First-principles data

Q: What does GGA-PBEsol give for Mn4Ru8SbAs3 [Pm-3m, #221] (-1.5% uniaxial strain along [001])?
A: The calculated density is 10.56 g/cc, the ⟨dNN⟩ is 2.570 angstrom, the distance from ruthenium to the closest atom in its first coordination shell is 2.539 angstrom, the maximum distance from Ru to its first-shell neighbors is 3.094 angstrom and the strain averaged over the two transverse directions is 0.523 %.